Relaxed structures from a DFT study of these cases:
- an As dangling bond (backed by one As, one Ga and one In) with added S near the interface of Al2O3 on As-terminated In0.5Ga0.5As(001)
- an As dangling bond (backed by one As, one Ga and one In) near the interface of Al2O3 on As-terminated In0.5Ga0.5As(001)

They can include metastable forms and reference structures, such as a clean host or a free molecule. Learned potentials proposed many of the starting structures, and made any amorphous part.

A periodic cell (Al58As56Ga24H3In24O81S, net moment 1 μB), relaxed in HSE06:
247
Lattice="11.849 0 0 0 11.7451 0 -0.5169 -0.4714 31.2563" pbc="T T T"
As 0.931 0.746 0.216
As 7.952 2.078 0.23
As 4.16 4.724 0.201
As 8.117 7.748 0.262
As 10.655 4.842 0.39
H 5.261 5.755 0.395
As 0.664 6.505 0.482
As 3.458 9.349 0.641
As 9.593 9.697 0.644
In 11.806 2.766 1.555
In 5.788 8.732 1.551
Ga 2.653 11.481 1.597
Ga 8.52 0.012 1.74
In 5.718 2.95 1.672
Ga 2.625 5.73 1.885
Ga 9.005 5.942 1.852
In 11.693 8.616 1.871
As 4.108 1.319 3.008
As 10.084 1.399 3.1
As 7.38 4.421 3.103
As 4.184 7.204 3.174
As 7.241 10.187 3.201
As 1.409 4.135 3.285
As 1.387 10.143 3.293
As 10.137 7.297 3.503
In 5.649 -0.068 4.638
Ga 8.685 2.842 4.572
Ga 2.839 2.74 4.667
In 5.71 5.729 4.682
Ga 2.799 8.651 4.67
In 11.583 11.632 4.658
In 11.713 5.658 4.769
Ga 8.643 8.765 4.755
As 1.406 1.314 6.119
As 7.307 1.379 6.078
As 4.118 10.171 6.141
As 4.16 4.222 6.156
As 10.018 4.247 6.155
As 1.436 7.201 6.166
As 7.27 7.245 6.153
As 10.027 10.201 6.191
Ga 8.656 -0.07 7.599
In 5.748 2.79 7.641
In 11.665 2.796 7.595
Ga 2.778 5.713 7.601
Ga 8.66 5.772 7.594
In 5.705 8.719 7.641
In 11.648 8.682 7.604
Ga 2.748 11.611 7.62
As 4.128 1.331 9.103
As 10.049 1.354 9.065
As 1.392 4.279 9.078
As 7.302 4.317 9.088
As 4.107 7.204 9.061
As 10.031 7.228 9.076
As 1.374 10.161 9.089
As 7.313 10.203 9.087
Ga 8.701 2.846 10.504
In 11.613 5.735 10.534
Ga 2.728 8.65 10.523
In 5.735 -0.105 10.601
In 11.642 -0.093 10.556
Ga 2.76 2.818 10.557
In 5.667 5.756 10.564
Ga 8.676 8.726 10.551
As 1.359 1.403 12.038
As 7.346 1.438 12.009
As 10.057 4.242 12.025
As 1.335 7.205 12.005
As 7.263 7.25 11.987
As 4.127 10.09 11.964
As 10.079 10.181 12.038
As 4.098 4.281 12.073
Ga 2.758 -0.163 13.353
Ga 8.764 0.008 13.444
Ga 8.612 5.721 13.369
Ga 2.65 5.732 13.504
In -0.207 8.678 13.528
In 5.673 8.662 13.536
In -0.183 2.875 13.611
In 5.77 2.868 13.55
As 4.092 1.306 14.795
As 9.898 7.177 14.831
As 7.29 10.348 14.779
As 1.449 10.176 14.903
As 7.307 4.431 15.049
As 4 7.165 14.959
As 10.117 1.386 15.114
As 1.326 4.376 15.183
Ga 8.507 8.758 16.148
In 5.625 -0.101 16.355
Ga 2.758 2.641 16.408
Ga 2.929 8.874 16.433
In 0.023 -0.062 16.538
Ga 8.702 2.955 16.475
In 11.406 5.897 16.531
In 5.5 5.735 16.552
As 6.581 7.966 17.529
As 10.399 9.661 17.472
H 8.44 0.331 17.728
As 4.591 3.537 17.736
As 2.183 0.659 17.782
As 7.342 1.381 17.754
As 4.837 9.684 17.876
As 9.965 4.44 18.234
As -0.233 7.817 18.381
S 1.898 8.398 18.434
Al 3.025 3.944 19.437
O 1.417 4.642 19.741
O 6.888 5.885 19.817
O 9.673 11.428 19.76
Al -0.15 3.722 19.85
Al 6.952 7.819 19.931
O 0.011 1.936 19.963
Al 8.643 5.677 19.965
Al 1.593 1.047 20.096
Al 7.472 1.731 20.185
O 6.982 9.578 20.21
O 4.521 0.337 20.324
O 8.79 7.454 20.398
Al 10.428 1.01 20.506
O 9.15 2.288 20.516
Al 8.357 10.646 20.523
O 3.837 5.152 20.552
Al 5.625 10.78 20.558
O 2.773 2.49 20.659
O 6.104 2.774 20.709
Al 4.514 1.938 20.791
O 7.136 0.141 20.895
Al 5.486 5.734 20.872
Al 2.143 5.846 21.02
O 5.478 7.496 21.092
O 1.153 -0.127 21.291
O 2.671 7.486 21.474
O 11.16 3.857 21.572
O 8.754 4.927 21.592
O 0.409 6.381 21.608
Al 9.88 8.213 21.652
O -0.284 8.877 21.873
O 9.158 9.84 21.881
Al 9.361 3.295 22.002
Al 4.173 8.302 22.023
O 4.759 10.019 22
O 10.523 0.721 22.283
O 6.263 5.112 22.397
Al 1.111 7.836 22.405
Al 0.672 10.387 22.375
O 4.436 2.643 22.509
Al 6.204 3.313 22.461
O 2.007 4.749 22.478
O 7.816 2.528 22.635
Al 0.214 4.968 22.617
Al 2.734 3.193 22.733
Al 7.949 5.87 22.912
O 9.295 7.14 22.978
O 1.95 9.389 23.047
Al 9.757 10.81 23.229
Al 11.441 1.823 23.33
O 1.263 2.415 23.299
Al 4.818 10.962 23.563
O 5.917 0.733 23.744
O 10.13 2.981 23.659
O 4.138 7.717 23.733
O 11.432 10.72 23.829
O 8.492 -0.003 24.007
Al 7.499 1.46 24.008
O 3.565 0.501 24.109
O 1.259 7.283 24.103
O 7.112 7.017 24.243
O 6.144 3.141 24.31
O -0.375 5.148 24.31
Al 4.66 1.928 24.428
O 8.345 4.832 24.374
O 6.15 9.989 24.364
O 9.065 9.414 24.52
O 3.243 3.29 24.607
Al 8.829 7.691 24.615
Al 2.606 8.554 24.563
Al 5.417 7.169 24.795
O 3.789 9.96 24.847
Al 9.988 4.268 24.884
O 0.003 1.39 25.007
Al 7.728 10.427 24.95
Al 6.704 4.627 25.093
Al 1.555 2.383 25.198
O 5.133 5.463 25.264
Al 0.845 6.059 25.323
Al -0.1 -0.293 25.402
Al 3.048 -0.307 25.663
O 7.924 1.651 25.798
Al 3.621 4.598 25.804
O 2.504 5.889 25.945
O 1.383 10.733 25.943
O 9.604 6.963 25.951
Al 5.336 9.835 25.983
O 1.015 3.679 26.229
O 2.487 1.293 26.269
O 4.963 1.965 26.251
O 5.354 8.079 26.322
O 2.257 8.427 26.319
O 9.887 3.437 26.437
O 10.353 0.035 26.484
Al 9.546 1.653 26.6
O 7.127 10.242 26.586
Al 6.579 2.326 26.741
O 6.845 4.088 26.741
O 0.327 6.686 26.91
O 4.437 11.098 26.873
Al 10.619 7.534 27.234
O 11.171 9.234 27.262
Al 1.163 9.541 27.34
O 3.532 3.841 27.447
Al 3.523 2.022 27.525
Al 2.176 6.974 27.469
Al 1.134 3.645 27.967
Al 10.65 10.808 27.986
Al 5.229 7.607 28.054
Al 7.708 10.01 28.249
Al 9.714 3.699 28.291
Al 6.779 4.833 28.339
O 3.857 6.515 28.251
O 9.396 1.925 28.366
O 6.919 2.008 28.406
O 6.609 6.566 28.428
O 8.413 8.457 28.379
O 0.488 11.107 28.379
O 1.874 2.114 28.604
Al 4.772 11.206 28.636
O -0.472 4.092 28.666
O 8.486 4.902 28.749
O 1.709 5.27 28.702
O 1.802 8.433 28.656
O 9.069 11.106 28.705
O 10.359 6.746 28.822
O 4.725 9.145 28.788
O 4.474 1.324 28.889
Al 3.637 4.877 28.968
O 6.567 11.162 29.003
Al 8.457 6.851 29.09
Al 8.016 0.796 29.193
O 5.448 4.082 29.208
O 3.001 11.028 29.184
Al 1.574 0.446 29.343
Al -0.065 5.721 29.326
Al 3.08 9.267 29.584
Al 5.694 2.339 29.678
H 9.485 9.444 30.471

A periodic cell (Al58As56Ga24H3In24O81S, charge -1), relaxed in HSE06:
247
Lattice="11.849 0 0 0 11.7451 0 -0.5169 -0.4714 31.2563" pbc="T T T"
As 0.938 0.748 0.243
As 7.97 2.096 0.242
As 4.169 4.717 0.225
As 10.645 4.806 0.346
As 8.127 7.745 0.268
As 0.639 6.487 0.376
H 5.267 5.744 0.454
As 9.611 9.691 0.637
As 3.486 9.358 0.663
In 5.817 8.719 1.55
In 11.806 2.767 1.557
Ga 2.666 11.48 1.609
Ga 8.541 0.002 1.725
In 5.735 2.932 1.666
Ga 2.591 5.734 1.84
Ga 9.027 5.913 1.83
In 11.721 8.57 1.822
As 4.135 1.299 3.01
As 10.103 1.375 3.098
As 7.4 4.398 3.096
As 4.191 7.176 3.145
As 7.275 10.168 3.2
As 1.424 4.127 3.273
As 1.393 10.106 3.271
As 10.166 7.27 3.477
Ga 2.861 2.72 4.649
Ga 8.704 2.812 4.56
Ga 2.822 8.622 4.639
In 5.678 11.648 4.629
In 11.6 11.591 4.642
In 5.723 5.704 4.658
Ga 8.678 8.728 4.742
In 11.73 5.636 4.758
As 1.442 1.263 6.096
As 7.346 1.336 6.067
As 4.2 4.179 6.143
As 10.05 4.202 6.138
As 1.478 7.162 6.142
As 7.307 7.196 6.135
As 4.153 10.121 6.115
As 10.072 10.147 6.187
In 5.788 2.741 7.628
In 11.697 2.74 7.567
Ga 2.819 5.673 7.573
Ga 8.697 5.716 7.58
In 11.699 8.622 7.599
In 5.742 8.669 7.615
Ga 2.788 11.551 7.597
Ga 8.697 11.623 7.581
As 10.098 1.289 9.046
As 1.433 4.228 9.029
As 4.168 7.137 9.041
As 4.184 1.252 9.074
As 7.357 4.249 9.081
As 10.085 7.154 9.061
As 1.447 10.08 9.082
As 7.361 10.139 9.057
Ga 2.806 2.759 10.479
Ga 8.749 2.765 10.503
In 11.657 5.643 10.525
Ga 2.812 8.568 10.53
Ga 8.729 8.66 10.519
In -0.161 11.559 10.52
In 5.731 5.697 10.552
In 5.795 11.563 10.586
As 1.413 1.346 11.942
As 7.406 1.343 12.013
As 10.116 4.138 12.031
As 4.168 4.168 12.005
As 1.407 7.095 11.981
As 7.344 7.177 11.971
As 4.243 9.99 11.978
As 10.111 10.111 12.005
Ga 2.846 -0.178 13.234
Ga 2.721 5.572 13.444
Ga 8.686 5.648 13.368
Ga 8.814 -0.085 13.482
In 5.818 2.782 13.532
In -0.161 8.587 13.452
In -0.159 2.684 13.595
In 5.841 8.599 13.595
As 1.452 10.222 14.692
As 4.199 1.172 14.769
As 9.998 7.078 14.826
As 4.115 6.992 14.856
As 7.505 10.211 14.92
As 7.393 4.306 15.029
As 1.419 4.132 15.104
As 10.164 1.245 15.188
Ga 2.955 8.829 16.029
In 5.74 -0.205 16.384
Ga 2.738 2.336 16.372
In 11.484 5.619 16.401
Ga 8.863 8.678 16.359
Ga 8.726 2.841 16.548
In 5.673 5.662 16.531
In -0.022 11.36 16.605
As 0.912 7.775 17.179
As 6.597 7.958 17.495
As 4.403 3.49 17.748
As 4.647 9.576 17.711
As 2.168 0.407 17.798
H 8.388 0.342 17.917
As 7.295 1.391 17.912
As 10.848 9.254 17.94
As 9.996 4.463 18.265
S 2.384 7.152 18.79
Al 2.919 4.922 18.872
O 1.404 4.536 19.732
O 9.629 11.433 19.722
O 6.868 5.972 19.84
O -0.004 1.867 19.929
Al 4.417 2.085 19.944
Al -0.113 3.652 19.864
Al 6.9 7.907 19.92
O 4.716 0.405 19.95
Al 8.624 5.765 19.969
Al 1.564 0.947 20.112
O 6.904 9.688 20.153
O 3.836 5.316 20.431
O 8.771 7.54 20.39
Al 10.387 1.008 20.48
Al 7.397 1.833 20.502
O 9.146 2.32 20.494
Al 8.322 10.694 20.529
O 2.756 2.191 20.73
O 5.917 2.86 20.652
Al 5.644 10.924 20.669
Al 5.455 5.834 20.889
Al 2.102 5.938 21.002
O 7.153 0.175 21.076
O 5.471 7.603 21.143
O 1.087 -0.243 21.28
O 11.166 3.8 21.595
O 8.754 4.986 21.582
O 0.378 6.38 21.665
O 2.646 7.528 21.674
Al 9.829 8.271 21.684
O 9.124 9.9 21.888
Al 9.332 3.339 21.963
O -0.336 8.844 21.964
O 4.671 10.15 22.017
Al 4.154 8.374 22.1
O 10.492 0.754 22.264
Al 2.656 3.06 22.313
O 7.661 2.536 22.43
Al 5.996 3.369 22.416
O 2.027 4.704 22.358
O 6.231 5.173 22.394
Al 0.598 10.356 22.44
Al 0.266 4.92 22.623
Al 1.052 7.793 22.564
O 4.341 2.837 22.705
Al 7.912 5.911 22.912
O 9.221 7.203 22.984
O 1.826 9.377 23.208
Al 9.696 10.915 23.227
Al 11.413 1.892 23.296
O 1.246 2.484 23.259
O 9.995 2.957 23.635
Al 4.731 11.067 23.612
O 5.82 0.81 23.766
O 4.139 7.796 23.813
O 11.362 10.801 23.859
O 8.406 0.1 23.967
Al 7.394 1.577 23.973
O 3.468 0.576 24.153
O 1.245 7.179 24.242
O 6.23 3.167 24.313
O -0.383 5.084 24.304
O 7.085 7.061 24.283
Al 4.541 2.061 24.408
O 8.337 4.883 24.362
O 6.075 10.062 24.369
O 8.982 9.507 24.518
Al 8.779 7.777 24.616
Al 2.568 8.551 24.647
O 3.201 3.351 24.828
Al 9.955 4.265 24.847
Al 5.409 7.217 24.857
O 3.723 10.025 24.894
Al 7.65 10.537 24.931
O -0.005 1.513 24.997
Al 6.71 4.669 25.099
Al 1.587 2.519 25.172
O 5.148 5.507 25.311
Al -0.111 -0.174 25.398
Al 0.87 5.854 25.465
Al 2.981 -0.229 25.7
O 7.895 1.686 25.797
Al 3.649 4.659 25.892
O 9.598 7.061 25.933
Al 5.275 9.907 25.996
O 1.327 10.803 25.985
O 2.563 5.976 26.071
O 0.994 3.882 26.211
O 2.402 1.366 26.326
O 4.933 2.02 26.265
O 9.866 3.481 26.423
O 5.331 8.151 26.37
O 2.209 8.494 26.394
O 10.343 0.113 26.485
Al 9.506 1.709 26.595
O 7.071 10.347 26.58
Al 6.553 2.367 26.73
O 6.844 4.128 26.749
O 4.381 11.167 26.906
O 0.306 6.639 27.059
Al 10.608 7.595 27.214
O 11.148 9.284 27.286
Al 1.13 9.618 27.388
Al 3.514 2.075 27.524
O 3.514 3.892 27.537
Al 2.205 7.051 27.535
Al 1.16 3.722 27.981
Al 10.619 10.871 27.976
Al 5.242 7.68 28.103
Al 7.652 10.098 28.236
Al 9.714 3.757 28.284
Al 6.782 4.866 28.346
O 9.38 1.987 28.367
O 6.896 2.069 28.408
O 3.871 6.599 28.352
O 6.603 6.6 28.433
O 8.297 8.536 28.405
O 0.446 11.161 28.416
O 1.823 2.179 28.635
O -0.473 4.19 28.613
O 8.487 4.954 28.745
O 1.744 5.322 28.746
O 1.77 8.495 28.716
O 9.036 11.17 28.689
Al 4.739 11.272 28.658
O 10.29 6.851 28.808
O 4.714 9.221 28.823
O 4.442 1.386 28.916
Al 3.642 4.941 29.029
O 6.534 11.245 29.018
Al -0.049 5.863 29.135
Al 8.418 6.918 29.073
Al 8 0.864 29.186
O 5.461 4.142 29.247
O 2.969 11.085 29.219
Al 1.544 0.509 29.358
Al 3.069 9.325 29.618
Al 5.678 2.394 29.683
H 9.472 9.44 30.455

A periodic cell (Al58As56Ga24H3In24O81S, net moment 1 μB), relaxed in HSE06:
247
Lattice="11.849 0 0 0 11.7451 0 -0.5169 -0.4714 31.2563" pbc="T T T"
As 0.89 0.682 0.198
As 7.984 2.057 0.24
As 4.157 4.697 0.222
As 8.105 7.731 0.247
As 10.622 4.784 0.4
H 5.258 5.72 0.454
As 0.63 6.453 0.521
As 3.416 9.284 0.633
As 9.583 9.669 0.642
In 11.779 2.702 1.548
In 5.754 8.699 1.543
Ga 2.614 11.42 1.586
Ga 8.507 -0.024 1.735
In 5.706 2.887 1.665
Ga 8.974 5.895 1.844
Ga 2.603 5.676 1.898
In 11.659 8.569 1.887
As 4.079 1.258 2.989
As 10.065 1.345 3.106
As 7.352 4.369 3.096
As 4.16 7.156 3.171
As 7.221 10.141 3.186
As 1.384 4.069 3.277
As 1.358 10.091 3.296
As 10.099 7.242 3.503
Ga 8.657 2.786 4.563
In 5.616 11.616 4.622
Ga 2.811 2.673 4.656
In 5.676 5.667 4.672
Ga 2.771 8.591 4.663
Ga 8.604 8.707 4.75
In 11.548 11.568 4.661
In 11.682 5.593 4.753
As 1.377 1.247 6.109
As 7.276 1.315 6.059
As 4.13 4.155 6.143
As 9.989 4.184 6.141
As 1.409 7.131 6.149
As 7.235 7.181 6.143
As 4.089 10.105 6.126
As 9.989 10.136 6.187
In 5.716 2.719 7.623
In 11.63 2.725 7.578
Ga 2.748 5.643 7.588
Ga 8.626 5.703 7.575
In 5.665 8.648 7.628
In 11.615 8.605 7.581
Ga 2.711 11.532 7.602
Ga 8.612 11.609 7.59
As 10.012 1.285 9.047
As 4.095 1.248 9.069
As 1.358 4.205 9.055
As 7.273 4.243 9.068
As 4.081 7.125 9.055
As 9.997 7.154 9.05
As 1.338 10.076 9.068
As 7.262 10.135 9.074
Ga 2.726 2.726 10.513
Ga 8.659 2.768 10.491
In 11.567 5.649 10.506
Ga 2.688 8.564 10.507
Ga 8.638 8.654 10.514
In 11.596 11.562 10.526
In 5.651 5.678 10.555
In 5.672 11.557 10.594
As 1.325 1.308 11.989
As 7.294 1.355 11.987
As 4.077 4.167 12.02
As 10.025 4.155 12.009
As 1.291 7.108 11.975
As 7.266 7.169 11.97
As 4.059 10.013 11.964
As 10.012 10.112 12.005
Ga 8.688 -0.077 13.438
Ga 2.61 5.589 13.426
Ga 8.622 5.652 13.375
Ga 2.682 11.507 13.362
In 5.732 2.776 13.541
In 5.667 8.598 13.482
In 11.593 8.611 13.461
In -0.222 2.746 13.562
As 4.072 1.195 14.79
As 4.001 7.028 14.813
As 9.911 7.12 14.846
As 7.248 10.249 14.8
As 1.284 10.148 14.887
As 7.263 4.381 15.018
As 10.056 1.301 15.087
As 1.322 4.2 15.104
Ga 8.444 8.617 16.156
Ga 2.842 8.726 16.154
In 5.545 -0.248 16.388
Ga 2.699 2.464 16.404
Ga 8.643 2.887 16.41
In 11.5 5.795 16.431
In 5.428 5.648 16.522
In -0.258 11.476 16.659
S 1.286 7.429 17.519
As 6.422 7.889 17.517
As 2.02 0.474 17.736
As 4.541 3.46 17.682
H 8.426 0.308 17.764
As 7.303 1.343 17.774
As 4.546 9.523 17.801
As 9.864 9.69 17.841
As 10.038 4.579 18.272
As 0.06 8.837 18.787
Al 3.083 3.976 19.43
O 1.507 4.729 19.774
O 6.956 5.928 19.828
O 9.912 -0.11 19.919
O 0.1 2.132 19.916
Al -0.082 3.903 19.897
Al 6.976 7.875 19.909
Al 1.589 1.102 20.025
Al 8.708 5.766 20.019
O 7.02 9.649 20.124
Al 7.528 1.793 20.199
Al 8.551 10.638 20.254
O 4.706 0.343 20.353
Al 10.501 1.33 20.499
O 2.841 2.453 20.467
O 9.151 2.504 20.508
O 3.906 5.194 20.533
O 8.809 7.54 20.465
O 6.133 2.781 20.75
Al 5.846 10.874 20.733
Al 4.532 1.947 20.793
O 7.367 0.165 20.885
Al 5.548 5.771 20.867
Al 2.233 5.893 21.037
O 5.54 7.538 21.102
O 1.105 -0.025 21.264
O 2.727 7.573 21.412
O 8.792 5.012 21.643
O 0.49 6.428 21.6
O 11.241 3.909 21.653
Al 9.847 8.317 21.773
O 9.192 9.974 21.844
O -0.275 8.91 21.907
Al 4.24 8.355 22.019
Al 9.379 3.392 22.101
O 4.869 10.06 22.051
O 10.5 1.127 22.306
Al 0.691 10.45 22.333
O 6.271 5.132 22.397
Al 1.159 7.909 22.367
O 4.405 2.691 22.503
Al 6.217 3.328 22.49
O 2.094 4.836 22.524
O 7.855 2.558 22.691
Al 0.283 5.063 22.668
Al 2.803 3.323 22.944
Al 7.913 5.922 22.93
Al 9.815 11.267 22.878
O 9.269 7.192 23.046
O 1.987 9.478 23.003
Al 11.445 2.134 23.429
O 1.312 2.536 23.416
Al 4.871 11.002 23.608
O 5.952 0.784 23.714
O 4.155 7.763 23.725
O 11.37 10.894 23.67
O 10.135 3.253 23.786
O 8.549 -0.04 23.996
Al 7.553 1.44 24.023
O 1.327 7.379 24.071
O 3.609 0.54 24.151
O 6.115 3.19 24.324
O 7.076 7.045 24.277
O 8.288 4.912 24.403
O -0.273 5.265 24.35
O 6.209 10.052 24.402
Al 4.705 1.95 24.479
Al 2.638 8.636 24.54
O 3.307 3.327 24.709
Al 8.807 7.569 24.736
Al 5.4 7.21 24.829
O 3.829 10 24.849
O 9.076 9.224 24.918
O -0.045 1.476 25.045
Al 7.835 10.366 24.99
Al 9.977 4.608 25.053
Al 6.68 4.655 25.127
Al -0.152 -0.25 25.304
Al 1.553 2.393 25.301
O 5.126 5.511 25.325
Al 0.905 6.205 25.316
Al 3.049 -0.296 25.675
O 7.976 1.688 25.783
O 1.339 10.748 25.838
Al 3.643 4.638 25.897
O 9.706 6.61 25.92
O 2.521 5.924 25.973
Al 5.39 9.89 26.014
O 2.501 1.286 26.32
O 5.008 1.946 26.29
O 1.048 3.666 26.333
O 5.358 8.128 26.35
O 2.279 8.467 26.298
O 10.355 0.057 26.457
O 9.89 3.544 26.495
Al 9.619 1.732 26.572
O 7.127 10.323 26.62
Al 6.629 2.327 26.758
O 6.839 4.095 26.769
O 0.363 6.748 26.914
O 4.421 11.095 26.911
Al 10.607 7.495 27.228
O 11.162 9.209 27.235
Al 1.147 9.552 27.291
O 3.575 3.843 27.508
Al 2.192 7.016 27.486
Al 3.558 2.017 27.571
Al 10.668 10.806 27.93
Al 1.145 3.633 28.055
Al 5.231 7.626 28.073
Al 7.752 9.991 28.239
Al 9.729 3.712 28.337
O 3.862 6.526 28.272
O 8.475 8.412 28.273
O 0.517 11.098 28.325
O 9.437 1.927 28.354
O 6.961 1.994 28.419
Al 6.782 4.844 28.365
O 6.611 6.58 28.434
O 1.809 8.465 28.633
O 1.909 2.104 28.662
O -0.456 4.081 28.746
O 9.11 11.081 28.705
Al 4.801 11.194 28.672
O 8.486 4.916 28.781
O 1.719 5.276 28.751
O 10.383 6.726 28.829
O 4.731 9.152 28.827
O 4.519 1.316 28.922
Al 3.646 4.891 29.016
O 6.606 11.128 29.038
Al 8.474 6.843 29.098
Al 8.062 0.775 29.187
O 3.023 11.041 29.234
Al 1.578 0.424 29.35
O 5.482 4.081 29.259
Al -0.044 5.718 29.372
Al 3.074 9.277 29.594
Al 5.742 2.334 29.695
H 9.493 9.417 30.473

A periodic cell (Al58As56Ga24H3In24O81S, charge +1), relaxed in HSE06:
247
Lattice="11.849 0 0 0 11.7451 0 -0.5169 -0.4714 31.2563" pbc="T T T"
As 0.927 0.73 0.221
As 4.16 4.716 0.209
As 7.968 2.08 0.254
As 8.123 7.745 0.27
As 10.654 4.826 0.397
H 5.263 5.743 0.416
As 0.662 6.492 0.499
As 3.461 9.334 0.642
As 9.599 9.692 0.652
In 5.793 8.725 1.548
In 11.809 2.751 1.556
Ga 2.654 11.465 1.597
Ga 8.527 0.002 1.748
In 5.719 2.933 1.679
Ga 2.625 5.715 1.893
Ga 9.007 5.929 1.856
In 11.692 8.603 1.878
As 4.11 1.3 3.008
As 10.092 1.385 3.103
As 7.382 4.406 3.103
As 4.191 7.19 3.169
As 7.247 10.172 3.202
As 1.414 4.114 3.287
As 1.392 10.126 3.293
As 10.14 7.281 3.509
Ga 8.69 2.826 4.565
In 5.654 11.659 4.632
Ga 2.843 2.719 4.664
In 5.712 5.713 4.674
Ga 2.806 8.631 4.661
In 11.587 11.612 4.651
In 11.719 5.639 4.763
Ga 8.645 8.748 4.754
As 1.411 1.288 6.115
As 7.316 1.359 6.071
As 10.024 4.226 6.147
As 7.274 7.223 6.149
As 4.124 10.146 6.131
As 4.169 4.202 6.15
As 1.45 7.176 6.16
As 10.034 10.184 6.189
Ga 8.662 -0.087 7.59
In 5.757 2.769 7.626
In 11.667 2.769 7.577
Ga 2.792 5.689 7.591
Ga 8.667 5.748 7.577
In 5.706 8.694 7.627
In 11.655 8.653 7.58
Ga 2.752 11.579 7.603
As 4.138 1.298 9.077
As 10.053 1.34 9.064
As 1.4 4.249 9.057
As 7.316 4.29 9.079
As 4.127 7.17 9.065
As 10.038 7.204 9.057
As 1.383 10.122 9.074
As 7.317 10.177 9.07
In 11.643 -0.135 10.52
Ga 2.769 2.78 10.512
Ga 8.704 2.829 10.507
In 11.613 5.698 10.498
Ga 2.733 8.611 10.505
Ga 8.679 8.699 10.519
In 5.745 -0.13 10.574
In 5.703 5.729 10.56
As 4.142 10.058 11.938
As 1.371 1.357 11.988
As 7.35 1.403 12.004
As 4.124 4.222 12.028
As 10.066 4.237 12.031
As 1.33 7.156 11.981
As 7.314 7.218 11.997
As 10.058 10.161 12.011
Ga 2.777 -0.185 13.308
Ga 8.755 -0.026 13.444
Ga 2.663 5.653 13.423
Ga 8.672 5.729 13.423
In -0.191 2.796 13.542
In 5.788 2.84 13.539
In 5.696 8.634 13.492
In 11.619 8.649 13.457
As 4.119 1.253 14.771
As 1.409 10.161 14.805
As 7.276 10.32 14.804
As 4.03 7.078 14.854
As 9.964 7.205 14.941
As 7.318 4.417 15.046
As 10.104 1.365 15.099
As 1.391 4.221 15.087
Ga 8.354 8.669 16.195
Ga 2.876 8.779 16.21
In 5.571 -0.175 16.387
Ga 2.779 2.511 16.404
In -0.241 5.794 16.437
In 0.001 -0.115 16.469
Ga 8.698 2.941 16.474
In 5.461 5.66 16.525
As 6.409 7.923 17.55
As 10.251 9.764 17.594
H 8.432 0.326 17.743
As 4.567 3.494 17.728
S 1.451 7.442 17.695
As 2.148 0.527 17.773
As 7.322 1.363 17.781
As 4.585 9.608 17.833
As 10.034 4.537 18.237
As 11.261 7.987 18.551
Al 3.038 3.961 19.438
O 9.702 -0.251 19.742
O 1.436 4.661 19.766
O 6.899 5.921 19.825
O 0.027 1.978 19.946
Al -0.13 3.762 19.881
Al 6.927 7.866 19.931
Al 8.651 5.73 19.984
Al 1.59 1.059 20.066
Al 7.487 1.766 20.224
O 6.971 9.647 20.16
O 4.598 0.35 20.314
O 8.774 7.515 20.403
Al 10.445 1.072 20.514
O 9.164 2.35 20.517
O 2.79 2.465 20.543
O 3.851 5.179 20.543
Al 8.394 10.678 20.489
O 6.1 2.793 20.72
Al 5.706 10.852 20.695
Al 4.507 1.953 20.785
Al 5.495 5.768 20.879
O 7.209 0.176 20.969
Al 2.161 5.863 21.028
O 5.479 7.537 21.098
O 1.15 -0.112 21.271
O 2.669 7.534 21.42
O 11.178 3.88 21.601
O 8.766 4.973 21.604
O 0.424 6.403 21.605
Al 9.872 8.253 21.675
O -0.28 8.901 21.869
O 9.167 9.885 21.867
Al 9.365 3.337 22.023
Al 4.167 8.339 22.03
O 4.785 10.053 22.043
O 10.532 0.777 22.287
O 6.261 5.139 22.398
Al 1.119 7.866 22.396
Al 0.677 10.418 22.378
O 4.404 2.679 22.498
Al 6.189 3.34 22.467
O 2.028 4.792 22.501
O 7.814 2.566 22.636
Al 0.225 5.005 22.639
Al 2.753 3.263 22.857
Al 7.942 5.903 22.93
O 9.296 7.173 22.986
O 1.967 9.416 23.032
Al 9.753 10.852 23.229
Al 11.443 1.872 23.35
O 1.271 2.462 23.338
Al 4.819 10.991 23.61
O 5.916 0.769 23.735
O 10.126 3.023 23.681
O 4.133 7.737 23.73
O 11.43 10.748 23.821
O 8.496 0.036 24.017
Al 7.5 1.496 24.015
O 3.57 0.527 24.142
O 1.265 7.316 24.093
O 7.11 7.064 24.232
O 6.134 3.166 24.309
O -0.37 5.184 24.327
O 8.335 4.864 24.391
O 6.159 10.037 24.396
Al 4.67 1.945 24.464
O 9.068 9.451 24.51
Al 8.827 7.728 24.623
Al 2.607 8.584 24.572
O 3.264 3.318 24.652
Al 5.418 7.195 24.798
Al 9.986 4.31 24.912
O 3.793 9.979 24.865
O -0.001 1.402 25.016
Al 7.743 10.466 24.976
Al 6.7 4.636 25.117
Al 1.541 2.387 25.247
O 5.138 5.49 25.277
Al 0.841 6.115 25.331
Al -0.108 -0.282 25.408
Al 3.05 -0.292 25.692
O 7.92 1.676 25.808
Al 3.629 4.634 25.845
O 1.381 10.745 25.937
O 2.493 5.907 25.952
O 9.606 6.991 25.951
Al 5.351 9.855 26.014
O 2.491 1.306 26.301
O 4.972 1.979 26.275
O 1.009 3.681 26.265
O 5.358 8.097 26.328
O 2.254 8.442 26.323
O 10.346 0.053 26.491
O 9.883 3.463 26.455
Al 9.546 1.677 26.613
O 7.145 10.256 26.609
Al 6.585 2.337 26.778
O 6.839 4.099 26.761
O 0.319 6.722 26.917
O 4.445 11.116 26.892
Al 10.605 7.562 27.253
O 11.169 9.26 27.269
Al 1.161 9.557 27.346
O 3.539 3.86 27.471
Al 2.169 6.989 27.487
Al 3.526 2.041 27.558
Al 1.135 3.66 27.999
Al 10.657 10.833 27.999
Al 5.231 7.621 28.062
Al 9.718 3.713 28.318
O 3.86 6.528 28.255
Al 7.725 10.018 28.273
O 9.402 1.939 28.378
O 6.929 2.023 28.438
Al 6.782 4.851 28.359
O 6.614 6.585 28.436
O 8.438 8.464 28.379
O 0.499 11.13 28.375
O 1.885 2.133 28.633
O -0.469 4.106 28.691
O 1.707 5.299 28.712
O 1.803 8.453 28.661
O 9.08 11.119 28.727
Al 4.781 11.221 28.658
O 8.488 4.918 28.763
O 10.363 6.759 28.836
O 4.73 9.16 28.792
O 4.486 1.339 28.911
Al 3.643 4.896 28.992
O 6.577 11.17 29.022
Al 8.464 6.862 29.107
Al 8.025 0.805 29.218
O 5.455 4.1 29.229
O 3.009 11.043 29.2
Al -0.064 5.738 29.347
Al 1.581 0.458 29.36
Al 3.085 9.28 29.592
Al 5.7 2.358 29.709
H 9.497 9.435 30.479
